Relaxed structures from a DFT study of Al on Si's site next to B on C's site in SiC (P63mc)

They can include metastable forms and reference structures, such as a clean host or a free molecule. Learned potentials proposed many of the starting structures, and made any amorphous part.

A periodic cell (AlBC199Si199, charge +4), relaxed in r2SCAN:
400
Lattice="15.3893 0 0 -7.6947 13.3275 0 0 0 20.1545" pbc="T T T"
Si 3.077 0 0.001
Si 6.156 -0.001 0.002
Si 9.234 -0.001 0
Si 12.309 -0.001 0
Si 15.388 -0.001 0.002
Si -1.541 2.667 0.001
Si 1.539 2.667 0.002
Si 4.616 2.667 0.002
Si 7.695 2.667 0.001
Si 10.772 2.666 0
Si -3.078 5.331 0
Si 0 5.333 0
Si 3.077 5.334 0
Si 6.155 5.333 0
Si 9.233 5.331 0
Si -4.617 7.995 0.001
Si -1.538 7.996 0
Si 1.539 7.997 0
Si 4.615 7.997 0
Si 7.692 7.996 0
Si -3.077 10.662 0.002
Si 0.002 10.661 0
Si 3.077 10.662 0
Si 6.153 10.661 0
Si 9.231 10.662 0.002
C 0.001 0 1.895
C 3.077 0 1.896
C 6.153 0 1.895
C 9.233 0 1.889
C 12.311 0 1.889
C -1.54 2.666 1.889
C 1.54 2.665 1.895
C 4.615 2.665 1.895
C 7.694 2.666 1.889
C 10.772 2.666 1.889
C -3.079 5.331 1.889
C -0.001 5.331 1.889
C 3.077 5.332 1.889
C 6.155 5.331 1.889
C 9.233 5.331 1.889
C -4.617 7.997 1.889
C -1.54 7.997 1.889
C 1.538 7.997 1.888
C 4.616 7.997 1.888
C 7.694 7.997 1.889
C -6.156 10.664 1.895
C -3.079 10.664 1.895
C 0 10.662 1.889
C 3.077 10.662 1.888
C 6.155 10.662 1.889
Si -0.004 1.779 2.513
Si 3.077 1.777 2.515
Si 6.159 1.779 2.513
Si 9.235 1.778 2.515
Si 12.309 1.778 2.515
Si -1.541 4.444 2.515
Si 1.538 4.447 2.514
Si 4.617 4.447 2.514
Si 7.695 4.444 2.515
Si 10.772 4.443 2.516
Si -3.078 7.107 2.515
Si 0 7.109 2.515
Si 3.077 7.11 2.515
Si 6.154 7.109 2.515
Si 9.232 7.107 2.515
Si -4.617 9.77 2.513
Si -1.536 9.772 2.514
Si 1.54 9.773 2.515
Si 4.615 9.773 2.515
Si 7.691 9.772 2.514
Si -6.156 12.44 2.515
Si -3.079 12.44 2.515
Si 0.003 12.438 2.514
Si 3.077 12.438 2.515
Si 6.152 12.438 2.514
C -0.003 1.778 4.414
C 3.077 1.773 4.439
C 6.157 1.779 4.414
C 9.234 1.777 4.414
C 12.31 1.777 4.414
C -1.54 4.444 4.414
C 1.539 4.444 4.414
C 4.616 4.444 4.414
C 7.694 4.444 4.414
C 10.772 4.443 4.414
C -3.078 7.108 4.414
C 0 7.109 4.414
C 3.077 7.109 4.413
C 6.155 7.109 4.414
C 9.233 7.108 4.414
C -4.617 9.772 4.414
C -1.538 9.773 4.414
C 1.539 9.773 4.413
C 4.615 9.773 4.413
C 7.692 9.773 4.414
C -6.153 12.442 4.439
C -3.082 12.442 4.439
C 0.001 12.438 4.414
C 3.077 12.439 4.414
C 6.154 12.438 4.414
Si 3.077 0 5.002
Si 6.168 0.005 5.019
Si 9.237 0.002 5.03
Si 12.307 0.002 5.03
Si 15.376 0.005 5.019
Si 1.528 2.675 5.019
Si 4.627 2.675 5.019
Si 7.701 2.67 5.029
Si 10.772 2.668 5.032
Si 13.843 2.67 5.029
Si -0.004 5.334 5.03
Si 3.077 5.337 5.028
Si 6.159 5.334 5.03
Si 9.235 5.33 5.032
Si 12.309 5.33 5.032
Si -1.539 7.993 5.03
Si 1.539 7.997 5.031
Si 4.616 7.997 5.031
Si 7.694 7.993 5.03
Si 10.772 7.989 5.029
Si -3.076 10.649 5.019
Si 9.23 10.649 5.019
Si 0.004 10.66 5.028
Si 3.077 10.662 5.031
Si 6.15 10.66 5.028
C 9.235 0 6.926
C 12.309 0 6.926
C 1.534 2.679 6.923
C 4.62 2.679 6.923
C 7.696 2.667 6.924
C 10.772 2.666 6.926
C 13.847 2.667 6.924
C -3.079 5.331 6.926
C -0.001 5.334 6.926
C 3.077 5.335 6.923
C 6.156 5.334 6.926
C 9.233 5.331 6.926
C -1.538 7.995 6.926
C 1.539 7.997 6.925
C 4.616 7.997 6.925
C 7.692 7.995 6.926
C 10.772 7.994 6.924
C -3.069 10.652 6.923
C 0.002 10.661 6.923
C 3.077 10.662 6.925
C 6.152 10.661 6.923
C 9.223 10.652 6.923
C -1.526 13.324 6.923
C 7.68 13.324 6.923
C 3.077 0 7.082
Si 1.457 0.936 7.507
Si 4.697 0.936 7.507
Si 7.714 0.897 7.549
Si 13.83 0.897 7.549
Si -0.017 3.567 7.549
Si 3.077 3.573 7.543
Si 6.172 3.567 7.549
Si -3.076 8.864 7.549
Si 9.23 8.864 7.549
Si -4.617 11.457 7.507
Si -1.523 11.541 7.543
Si 7.678 11.541 7.543
Si 10.772 0.892 7.552
Si 9.238 3.557 7.553
Si 12.306 3.557 7.553
Si -1.543 6.218 7.552
Si 1.537 6.224 7.551
Si 4.618 6.224 7.551
Si 7.697 6.218 7.552
Si 10.772 6.215 7.553
Si 0.003 8.882 7.551
Si 3.077 8.885 7.553
Si 6.152 8.882 7.551
Si 1.543 11.55 7.551
Si 4.611 11.55 7.551
B 3.077 0 8.821
C 1.644 0.828 9.446
C 4.51 0.828 9.446
C 7.673 0.888 9.449
C 13.871 0.888 9.449
C 0.011 3.536 9.449
C 6.144 3.536 9.449
C 3.077 3.565 9.44
C -3.089 8.904 9.449
C 9.243 8.904 9.449
C -1.531 11.546 9.44
C 7.685 11.546 9.44
C -4.617 11.673 9.446
C 10.772 0.89 9.451
C 9.23 3.553 9.453
C 12.314 3.553 9.453
C -1.54 6.219 9.451
C 1.538 6.22 9.451
C 4.617 6.22 9.451
C 7.695 6.219 9.451
C 10.772 6.224 9.453
C -0.001 8.885 9.451
C 3.077 8.885 9.452
C 6.155 8.885 9.451
C 1.539 11.551 9.451
C 4.616 11.551 9.451
Si 1.563 2.672 10.043
Si 4.591 2.672 10.043
Si -3.061 10.681 10.043
Si 9.216 10.681 10.043
Si -1.547 13.303 10.043
Si 7.702 13.303 10.043
Si -1.54 2.666 10.075
Si 7.694 2.666 10.075
Si 10.772 2.667 10.076
Si -3.079 5.331 10.076
Si 0.002 5.332 10.069
Si 3.077 5.348 10.07
Si 6.152 5.332 10.069
Si 9.234 5.331 10.076
Si -4.617 7.996 10.075
Si -1.538 7.999 10.069
Si 1.54 7.998 10.073
Si 4.615 7.998 10.073
Si 7.692 7.999 10.069
Si 0.014 10.654 10.07
Si 3.077 10.66 10.073
Si 6.14 10.654 10.069
Si 1.538 13.325 10.069
Si 4.617 13.325 10.069
Al 3.077 0 10.825
C 0.006 0.013 11.944
C 6.148 0.013 11.944
C 1.531 2.654 11.944
C 4.623 2.654 11.944
C -6.142 10.662 11.944
C -3.092 10.662 11.944
C 9.233 0.007 11.959
C 12.311 0.007 11.959
C -1.539 2.665 11.964
C 7.693 2.665 11.964
C 10.772 2.667 11.964
C -0.006 5.328 11.959
C 3.077 5.332 11.962
C 6.161 5.328 11.959
C 9.234 5.331 11.964
C 12.31 5.331 11.964
C -4.617 7.998 11.964
C -1.545 7.993 11.959
C 1.538 7.997 11.963
C 4.617 7.997 11.963
C 7.7 7.993 11.959
C 0 10.662 11.962
C 3.077 10.663 11.963
C 6.154 10.662 11.962
Si -0.021 1.789 12.612
Si 6.175 1.789 12.612
Si 9.238 1.783 12.602
Si 12.306 1.783 12.602
Si -1.547 4.445 12.602
Si 7.702 4.445 12.602
Si 10.772 4.443 12.601
Si 1.534 4.481 12.607
Si 4.621 4.481 12.607
Si -3.081 7.101 12.602
Si 0.005 7.112 12.603
Si 3.077 7.118 12.601
Si 6.149 7.112 12.603
Si 9.235 7.101 12.602
Si -4.617 9.751 12.612
Si -1.509 9.751 12.607
Si 1.547 9.769 12.601
Si 4.608 9.769 12.601
Si 7.663 9.751 12.607
Si 0.034 12.424 12.607
Si 3.077 12.433 12.603
Si 6.12 12.424 12.607
Si 3.077 1.992 12.686
Si -6.342 12.332 12.686
Si -2.893 12.332 12.686
C -0.003 1.779 14.493
C 3.077 1.78 14.499
C 6.157 1.779 14.493
C 9.234 1.778 14.492
C 12.31 1.778 14.492
C -1.54 4.443 14.492
C 1.538 4.442 14.49
C 4.617 4.442 14.49
C 7.695 4.443 14.492
C 10.772 4.443 14.492
C -3.079 7.108 14.492
C 0 7.108 14.491
C 3.077 7.108 14.491
C 6.155 7.108 14.491
C 9.233 7.108 14.492
C -4.617 9.772 14.493
C -1.541 9.774 14.49
C 1.538 9.774 14.491
C 4.617 9.774 14.491
C 7.695 9.774 14.49
C -6.159 12.438 14.499
C -3.076 12.438 14.499
C -0.001 12.44 14.49
C 3.077 12.439 14.491
C 6.156 12.44 14.49
Si 3.077 0 15.128
Si 6.179 0.015 15.139
Si 9.24 0.005 15.124
Si 12.304 0.005 15.124
Si 15.365 0.015 15.139
Si 1.514 2.679 15.139
Si 4.641 2.679 15.139
Si 7.706 2.673 15.126
Si 10.772 2.669 15.123
Si 13.838 2.673 15.126
Si -0.008 5.335 15.124
Si 3.077 5.337 15.126
Si 6.163 5.335 15.124
Si 9.236 5.33 15.123
Si 12.308 5.33 15.123
Si -1.54 7.989 15.124
Si 1.539 7.997 15.123
Si 4.616 7.997 15.123
Si 7.695 7.989 15.124
Si 10.772 7.983 15.126
Si -3.08 10.635 15.139
Si 9.234 10.634 15.139
Si 0.004 10.66 15.126
Si 3.077 10.662 15.123
Si 6.15 10.66 15.126
C 0 0 17.009
C 3.077 0 16.996
C 6.155 0 17.009
C 9.233 0 17.005
C 12.311 0 17.005
C -1.539 2.666 17.007
C 1.539 2.666 17.009
C 4.616 2.666 17.009
C 7.694 2.666 17.007
C 10.772 2.666 17.006
C -3.078 5.331 17.006
C 0 5.331 17.005
C 3.077 5.331 17.005
C 6.155 5.331 17.005
C 9.233 5.331 17.006
C -4.617 7.997 17.007
C -1.539 7.997 17.005
C 1.538 7.997 17.005
C 4.616 7.997 17.005
C 7.694 7.997 17.005
C -6.156 10.663 17.009
C -3.078 10.663 17.009
C -0.001 10.663 17.005
C 3.077 10.662 17.005
C 6.155 10.663 17.005
Si 1.536 0.89 17.644
Si 4.619 0.89 17.644
Si 7.7 0.891 17.644
Si 10.772 0.89 17.64
Si 13.844 0.891 17.644
Si -0.006 3.558 17.644
Si 3.077 3.56 17.644
Si 6.16 3.558 17.644
Si 9.235 3.556 17.641
Si 12.309 3.556 17.641
Si -1.541 6.219 17.64
Si 1.538 6.222 17.64
Si 4.617 6.222 17.64
Si 7.695 6.219 17.64
Si 10.772 6.217 17.641
Si -3.078 8.879 17.644
Si 0.001 8.884 17.64
Si 3.077 8.885 17.639
Si 6.154 8.884 17.64
Si 9.232 8.879 17.644
Si -4.617 11.548 17.644
Si -1.535 11.548 17.644
Si 7.689 11.548 17.644
Si 1.54 11.551 17.64
Si 4.614 11.551 17.64
C 1.54 0.888 19.533
C 4.615 0.888 19.533
C 7.693 0.888 19.534
C 10.772 0.889 19.531
C 13.851 0.888 19.534
C 0.001 3.554 19.534
C 3.077 3.554 19.533
C 6.154 3.554 19.534
C 9.233 3.554 19.532
C 12.311 3.554 19.532
C -1.539 6.22 19.531
C 1.539 6.22 19.531
C 4.616 6.22 19.531
C 7.694 6.22 19.531
C 10.772 6.22 19.532
C -3.078 8.887 19.534
C -0.001 8.886 19.531
C 3.077 8.885 19.531
C 6.155 8.886 19.531
C 9.233 8.887 19.534
C -4.617 11.552 19.533
C -1.54 11.551 19.533
C 1.538 11.551 19.531
C 4.616 11.551 19.531
C 7.694 11.551 19.533

A periodic cell (AlBC199Si199), relaxed in r2SCAN:
400
Lattice="15.3893 0 0 -7.6947 13.3275 0 0 0 20.1545" pbc="T T T"
Si 3.081 0.005 -0.002
Si 6.159 0.003 -0.001
Si 9.23 0.003 -0.001
Si 12.308 0.005 -0.002
Si 7.694 2.67 -0.002
Si -1.539 7.995 -0.001
Si 1.538 7.995 -0.001
Si 7.694 8.005 0.001
Si -3.076 10.664 0.001
Si 0 10.662 0
Si 3.075 10.664 0.001
C 1.623 2.677 1.843
C 13.765 2.677 1.843
B 7.694 13.072 1.795
C 3.132 0.003 1.893
C 6.171 0.001 1.889
C 9.218 0.001 1.889
C 12.257 0.003 1.893
C 4.641 2.669 1.887
C 7.694 2.67 1.888
C 10.748 2.669 1.887
C 0 5.316 1.887
C 3.088 5.335 1.884
C 6.159 5.337 1.888
C 9.23 5.337 1.888
C 12.301 5.335 1.884
C -4.617 7.995 1.888
C -1.537 7.99 1.889
C 1.536 7.99 1.889
C 4.616 7.995 1.888
C 7.694 8.005 1.892
C -6.147 10.646 1.889
C 6.146 10.646 1.889
C -3.069 10.66 1.892
C 0 10.658 1.89
C 3.069 10.66 1.892
Si 3.106 1.783 2.517
Si 6.166 1.778 2.519
Si 9.223 1.778 2.519
Si 12.283 1.783 2.517
Si -1.552 4.434 2.513
Si 1.551 4.434 2.513
Si 4.625 4.443 2.518
Si 7.694 4.445 2.519
Si 10.763 4.443 2.518
Si -3.075 7.106 2.522
Si 0 7.096 2.519
Si 3.075 7.106 2.522
Si 6.157 7.111 2.521
Si 9.232 7.111 2.521
Si -4.599 9.767 2.529
Si -1.534 9.767 2.521
Si 1.534 9.767 2.521
Si 4.599 9.767 2.529
Si 7.694 9.781 2.532
Si -3.048 12.44 2.523
Si 0 12.436 2.521
Si 3.048 12.44 2.523
Al 0 1.896 2.568
Si -6.057 12.437 2.581
Si 6.056 12.437 2.581
C 3.085 1.772 4.419
C 6.159 1.775 4.417
C 9.23 1.775 4.417
C 12.304 1.772 4.419
C -1.54 4.428 4.412
C 1.54 4.428 4.412
C 4.619 4.44 4.415
C 7.694 4.442 4.415
C 10.77 4.44 4.415
C -3.076 7.101 4.416
C 0 7.098 4.415
C 3.076 7.101 4.416
C 6.156 7.108 4.417
C 9.233 7.108 4.417
C -4.611 9.767 4.421
C -1.537 9.767 4.417
C 1.536 9.767 4.417
C 4.611 9.767 4.421
C 7.694 9.779 4.425
C -3.069 12.435 4.421
C 0 12.434 4.418
C 3.068 12.435 4.421
C 0 1.756 4.503
C -6.129 12.428 4.46
C 6.128 12.428 4.46
Si 4.62 2.663 5.041
Si 7.694 2.665 5.04
Si 10.769 2.663 5.041
Si 0 5.318 5.035
Si 3.077 5.322 5.038
Si 6.156 5.33 5.039
Si 9.233 5.33 5.039
Si 12.312 5.322 5.038
Si -4.615 7.99 5.042
Si -1.537 7.989 5.039
Si 1.537 7.989 5.039
Si 4.614 7.99 5.042
Si 7.694 7.997 5.042
Si -3.073 10.658 5.043
Si 0 10.658 5.041
Si 3.072 10.658 5.043
Si -1.534 13.326 5.043
Si 1.534 13.326 5.043
Si 3.094 -0.001 5.059
Si 12.295 -0.001 5.06
Si 1.543 2.649 5.055
Si 13.846 2.649 5.055
Si -6.148 10.654 5.057
Si 6.147 10.654 5.057
Si 7.694 13.314 5.058
C 3.085 -0.001 6.943
C 12.304 -0.001 6.943
C 1.546 2.662 6.943
C 4.619 2.664 6.931
C 7.694 2.665 6.93
C 10.769 2.664 6.931
C 13.843 2.662 6.943
C 0 5.324 6.926
C 3.078 5.326 6.928
C 6.156 5.329 6.929
C 9.233 5.329 6.929
C 12.311 5.326 6.928
C -1.538 7.992 6.928
C 1.538 7.992 6.928
C 4.615 7.992 6.93
C 7.694 7.994 6.931
C 10.774 7.992 6.93
C -3.076 10.658 6.931
C 0 10.659 6.93
C 3.076 10.658 6.931
C 6.153 10.653 6.941
C 9.236 10.653 6.941
C -1.537 13.326 6.932
C 1.537 13.326 6.932
C 7.694 13.31 6.947
Si 1.539 0.882 7.567
Si 4.621 0.889 7.566
Si 7.694 0.888 7.561
Si 10.768 0.889 7.566
Si 13.85 0.882 7.567
Si 0 3.548 7.562
Si 3.081 3.551 7.565
Si 6.156 3.553 7.56
Si 9.232 3.553 7.56
Si 12.308 3.551 7.565
Si -1.539 6.214 7.557
Si 1.538 6.214 7.557
Si 4.616 6.216 7.559
Si 7.694 6.217 7.56
Si 10.773 6.216 7.559
Si -3.077 8.881 7.56
Si 0 8.881 7.559
Si 3.076 8.881 7.56
Si 6.154 8.878 7.565
Si 9.235 8.878 7.565
Si -4.614 11.547 7.565
Si -1.538 11.549 7.561
Si 1.537 11.549 7.561
Si 4.614 11.547 7.565
Si 7.694 11.541 7.572
C 1.539 0.885 9.46
C 4.619 0.888 9.459
C 7.694 0.888 9.456
C 10.77 0.888 9.459
C 13.849 0.885 9.46
C 0 3.552 9.456
C 3.08 3.553 9.459
C 6.156 3.554 9.455
C 9.233 3.554 9.455
C 12.309 3.553 9.459
C -1.539 6.217 9.453
C 1.539 6.217 9.453
C 4.616 6.218 9.454
C 7.694 6.218 9.455
C 10.772 6.218 9.454
C -3.078 8.883 9.455
C 0 8.883 9.454
C 3.077 8.883 9.455
C 6.155 8.881 9.459
C 9.234 8.881 9.459
C -4.616 11.548 9.459
C -1.539 11.549 9.456
C 1.538 11.549 9.456
C 4.615 11.548 9.459
C 7.694 11.544 9.464
Si 6.157 -0.001 10.079
Si 9.232 -0.001 10.079
Si 1.54 2.664 10.078
Si 4.618 2.665 10.08
Si 7.694 2.665 10.078
Si 10.77 2.665 10.08
Si 13.849 2.664 10.078
Si -3.079 5.33 10.078
Si 0 5.329 10.076
Si 3.078 5.33 10.078
Si 6.156 5.33 10.078
Si 9.233 5.33 10.078
Si -4.616 7.994 10.078
Si -1.539 7.994 10.077
Si 1.538 7.994 10.077
Si 4.616 7.994 10.078
Si 7.694 7.994 10.08
Si -6.155 10.658 10.081
Si -3.077 10.66 10.078
Si 0 10.66 10.078
Si 3.076 10.66 10.078
Si 6.154 10.658 10.081
Si -4.615 13.326 10.08
Si 4.615 13.326 10.08
Si 7.694 13.324 10.08
C 0 -0.001 11.967
C 3.079 0 11.967
C 6.157 0 11.967
C 9.232 0 11.967
C 12.31 0 11.967
C -1.54 2.666 11.966
C 1.539 2.666 11.966
C 4.618 2.666 11.967
C 7.694 2.666 11.966
C 10.771 2.666 11.967
C -3.079 5.332 11.966
C 0 5.332 11.964
C 3.078 5.332 11.966
C 6.156 5.332 11.966
C 9.233 5.332 11.966
C -4.617 7.996 11.967
C -1.539 7.996 11.966
C 1.538 7.996 11.966
C 4.616 7.996 11.967
C 7.694 7.996 11.968
C -6.155 10.661 11.969
C -3.077 10.661 11.966
C 0 10.661 11.967
C 3.076 10.661 11.966
C 6.154 10.661 11.969
Si 0 1.778 12.593
Si 3.079 1.778 12.595
Si 6.156 1.777 12.596
Si 9.232 1.777 12.596
Si 12.31 1.778 12.595
Si -1.539 4.444 12.594
Si 1.539 4.444 12.594
Si 4.617 4.443 12.596
Si 7.694 4.443 12.596
Si 10.772 4.443 12.596
Si -3.078 7.109 12.596
Si 0 7.108 12.596
Si 3.077 7.109 12.596
Si 6.155 7.108 12.597
Si 9.234 7.108 12.597
Si -4.616 9.773 12.596
Si -1.539 9.773 12.597
Si 1.538 9.773 12.597
Si 4.615 9.773 12.596
Si 7.694 9.773 12.597
Si -6.155 12.439 12.595
Si -3.076 12.438 12.595
Si 0 12.438 12.597
Si 3.076 12.438 12.595
Si 6.155 12.439 12.595
C 0 1.781 14.486
C 3.079 1.779 14.488
C 6.157 1.778 14.49
C 9.232 1.778 14.49
C 12.31 1.779 14.488
C -1.54 4.448 14.487
C 1.539 4.448 14.487
C 4.617 4.445 14.491
C 7.694 4.444 14.491
C 10.772 4.445 14.491
C -3.078 7.111 14.491
C 0 7.11 14.491
C 3.078 7.111 14.491
C 6.155 7.11 14.492
C 9.233 7.11 14.492
C -4.615 9.775 14.491
C -1.539 9.774 14.492
C 1.538 9.774 14.492
C 4.615 9.775 14.491
C 7.694 9.776 14.492
C -6.155 12.441 14.489
C -3.075 12.439 14.489
C 0 12.439 14.492
C 3.075 12.439 14.489
C 6.154 12.441 14.489
Si 0 0.004 15.106
Si 3.081 0.001 15.107
Si 6.156 0.001 15.114
Si 9.232 0.001 15.114
Si 12.307 0.001 15.107
Si -1.54 2.671 15.106
Si 1.539 2.671 15.106
Si 4.618 2.667 15.111
Si 7.694 2.667 15.114
Si 10.771 2.667 15.111
Si -3.079 5.335 15.111
Si 0 5.334 15.112
Si 3.078 5.335 15.111
Si 6.156 5.333 15.114
Si 9.233 5.333 15.114
Si -4.617 7.999 15.114
Si -1.539 7.998 15.115
Si 1.539 7.998 15.115
Si 4.616 7.999 15.114
Si 7.694 7.999 15.115
Si -6.154 10.664 15.109
Si -3.077 10.663 15.114
Si 0 10.663 15.116
Si 3.076 10.663 15.114
Si 6.153 10.664 15.109
C 0 0.007 16.994
C 3.085 0.001 16.992
C 6.157 0.002 17.003
C 9.232 0.002 17.003
C 12.304 0.001 16.992
C -1.542 2.676 16.989
C 1.542 2.676 16.99
C 4.62 2.668 16.998
C 7.694 2.668 17.002
C 10.769 2.668 16.998
C -3.08 5.338 16.998
C 0 5.334 17.001
C 3.079 5.338 16.998
C 6.156 5.335 17.003
C 9.232 5.335 17.003
C -4.617 8.001 17.004
C -1.539 7.999 17.004
C 1.539 7.999 17.004
C 4.617 8.001 17.004
C 7.694 8.002 17.004
C -6.152 10.665 16.998
C -3.077 10.664 17.005
C 0 10.664 17.005
C 3.076 10.664 17.005
C 6.151 10.665 16.998
Si 1.552 0.9 17.608
Si 4.619 0.892 17.632
Si 7.694 0.892 17.633
Si 10.769 0.892 17.632
Si 13.837 0.9 17.608
Si 0 3.556 17.628
Si 3.084 3.561 17.624
Si 6.157 3.558 17.632
Si 9.232 3.558 17.632
Si 12.305 3.561 17.624
Si -1.539 6.221 17.633
Si 1.539 6.221 17.633
Si 4.618 6.224 17.632
Si 7.694 6.224 17.634
Si 10.771 6.224 17.632
Si -3.077 8.888 17.635
Si 0 8.887 17.635
Si 3.077 8.888 17.635
Si 6.155 8.89 17.633
Si 9.234 8.89 17.633
Si -4.615 11.556 17.631
Si -1.538 11.553 17.635
Si 1.538 11.553 17.635
Si 4.614 11.556 17.631
Si 7.694 11.552 17.61
C 1.562 0.906 19.487
C 4.621 0.892 19.528
C 7.694 0.893 19.529
C 10.768 0.892 19.528
C 13.826 0.906 19.487
C 0 3.552 19.524
C 3.091 3.564 19.511
C 6.159 3.56 19.527
C 9.23 3.56 19.527
C 12.298 3.564 19.511
C -1.54 6.219 19.529
C 1.539 6.219 19.529
C 4.619 6.226 19.528
C 7.694 6.228 19.531
C 10.769 6.226 19.528
C -3.077 8.887 19.531
C 0 8.885 19.531
C 3.076 8.887 19.531
C 6.155 8.892 19.531
C 9.234 8.892 19.531
C 7.694 11.537 19.505
C -4.615 11.556 19.53
C -1.538 11.553 19.531
C 1.537 11.553 19.531
C 4.614 11.556 19.53
Si 0 0.04 20.049
Si 1.556 2.674 20.136
Si 13.833 2.674 20.136
Si 0 5.326 20.15
Si 3.082 5.333 20.147
Si 12.307 5.333 20.147
Si 4.622 2.671 20.15
Si 10.767 2.671 20.15
Si 6.157 5.336 20.152
Si 9.232 5.336 20.152
Si -4.616 8.001 20.152
Si 4.616 8.001 20.152
Si -6.153 10.672 20.151
Si 6.152 10.671 20.151
